Simulation summary

| Crystal | Space group | System | Theory | Remark | Result |
|---|---|---|---|---|---|
| Nd2MgSnO6 | P2_1/c, no. 14 | - | HSE06 (on a learned potential's structures, which DFT didn't relax again where its forces were small, with any size correction from that potential's own relaxations, and in HSE06's lattice) | - | 3D migration barrier of interstitial H (HSE06) 0.708 eV |
| Sc2SnO5 | Cmcm, no. 63 | - | hybrid DFT (HSE06) | - | calculated minimum direct energy gap 5.47 eV; calculated band gap with SOC 5.33 eV |
| Y2Si | Pnma, no. 62 | - | DFT (r2SCAN) | - | volume per atom 25.6 Å^3/atom |
| alpha-KErW2O8 | - | - | hybrid DFT (HSE06) | 4f levels left out | calculated minimum direct energy gap 5.08 eV; calculated band gap with SOC 5.02 eV |
| Ta8Ru | R-3, no. 148 | (10-10) face | r2SCAN+rVV10 | - | electron work function 4.84 eV |
| Mg7BeGa16Te16Se16 | C2, no. 5 | - | HSEsol | - | heat of formation -0.72 eV/atom |
| MgCdZn2O4 | I-42m | - | DFT (r2SCAN) | - | modulus of rigidity (G) 35 GPa; Young's modulus of elasticity 96 GPa |
| La27MnIr17 | P1, no. 1 | (-111) face | DFT (r2SCAN) | - | E_surf 0.77 J m⁻² |